Compound; Space group; Case; Theory; Remark; Result
Ga₄Al₄As₅Sb₃; P3m1, no. 156; Zn_Ga (site 2 of 4), 1 in every 12 substituted; r²SCAN; doubtful; "net spin magnetization integrated over the cell 0.405 Bohr magnetons; maximum site-projected spin moment 0.035 Bohr magnetons"
PbSe₂; I4/mcm, no. 140; vanadium substitutional on lead, dopant: V, 25%; rSCAN; doubtful: the moment doesn't fit the electron count, so bands are partly filled on this k-mesh; "net spin magnetization integrated over the cell 2.8 Bohr magnetons; maximum site-projected spin moment 2.400 Bohr magnetons"
Cs₃MnO₃; P1, no. 1; Ba_Cs (5-fold site), 1 in every 12 substituted; r²SCAN; -; "net spin magnetization integrated over the cell 1 Bohr magnetons; maximum site-projected spin moment 3.224 Bohr magnetons"
LaZnPS; R-3m, no. 166; neutral Va_Zn, 32-site supercell; GGA-PBEsol; doubtful; "net spin magnetization integrated over the cell 0.000 Bohr magnetons; maximum site-projected spin moment 0.000 Bohr magnetons"
delafossite ScCuO₂; R-3m, no. 166; As_O, dopant: As, 12.5%; GGA-PBEsol; -; "net spin magnetization integrated over the cell 0.936 Bohr magnetons; maximum site-projected spin moment 0.167 Bohr magnetons"
HfSSe; P1; Sb substituting for Se (site 1 of 5), 1 in 10; rVV10; doubtful; "net spin magnetization integrated over the cell 0.222 Bohr magnetons; maximum site-projected spin moment 0.059 Bohr magnetons"
FeF3; I41/amd; Mn substituting for Fe, 1 in 8; DFT-LDA; -; "net spin magnetization integrated over the cell 1 Bohr magnetons; maximum site-projected spin moment 4.193 Bohr magnetons"
chalcopyrite CdSnP₂; I-42d, no. 122; Co_Cd, 1 in every 8 substituted; r2SCAN+rVV10; -; "net spin magnetization integrated over the cell 3 Bohr magnetons; maximum site-projected spin moment 2.191 Bohr magnetons"
MgCu2O4; I41/amd; neutral F interstitial, 28-atom cell; r²SCAN; -; "net spin magnetization integrated over the cell 1 Bohr magnetons; maximum site-projected spin moment 0.509 Bohr magnetons"
H₂NiC₂N₄; Pnnm, no. 58; Ga_Ni, 1 in every 4 substituted; optB88-vdW; -; "net spin magnetization integrated over the cell 5 Bohr magnetons; maximum site-projected spin moment 1.361 Bohr magnetons"
H₂MnPCO₆; C2/m, no. 12; Ge_P, 1 in every 4 substituted; r²SCAN; -; "net spin magnetization integrated over the cell 19 Bohr magnetons; maximum site-projected spin moment 4.319 Bohr magnetons"
Hf₃FeRh₂; P4/mmm, no. 123; Ag_Rh, 1 in every 8 substituted; GGA-PBEsol; doubtful; net spin magnetization integrated over the cell 2.004 Bohr magnetons
kurgantaite SrCaH₂B₅O₁₀Cl; -; Si_B (site 5 of 5), 1 in every 10 substituted; v2-sregTM; -; "net spin magnetization integrated over the cell 0.999 Bohr magnetons; maximum site-projected spin moment 0.228 Bohr magnetons"
scheelite ZrGeO₄; -; P_Ge, 1 in every 10 substituted; DFT-LDA; -; "net spin magnetization integrated over the cell 0.999 Bohr magnetons; maximum site-projected spin moment 0.470 Bohr magnetons"
Cd2Zn4S3Te3; P3m1; In substituting for Cd (next to 3 S and 1 Te), 1 in 8; HSE; doubtful; "net spin magnetization integrated over the cell 0.499 Bohr magnetons; maximum site-projected spin moment 0.149 Bohr magnetons"
KCa₂O₆I; R3, no. 146; neutral Va_Ca (site 1 of 2), 40-site supercell; BLYP; -; "net spin magnetization integrated over the cell 2 Bohr magnetons; maximum site-projected spin moment 0.299 Bohr magnetons"